1T-zirconium ditelluride, +1.6% [1-100] uniaxial strain
functional: r²SCAN+D3(BJ)
a: 4.028 Å
cell parameter along the c axis: 6.678 Å
crystal density: 6.189 g/cc
average nearest-neighbor distance: 2.903 Å
shortest center-to-vertex distance in the Zr coordination polyhedron: 2.903 Å
largest Zr–ligand distance in the first coordination shell: 2.915 Å
measured: unstrained ZrTe2 (CdI2 type, P-3m1): a = 3.95 Å; unstrained ZrTe2 (P-3m1): density = 6.38 g/cm³

MgCd2ZnTe4 [R3m], R3m ordering, 40% unlike pairs
functional: HSE
a: 4.544 Å
cell parameter along the c axis: 44.66 Å
crystal density: 5.146 g/cc
average nearest-neighbor distance: 2.757 Å